Simulation summary

scandium aluminate (ScAlO3) [Cm] was studied in rigid-ion Morse (force field), where its lowest optical-branch frequency at the BZ center (negative for an imaginary mode) equals -40.75 cm^-1.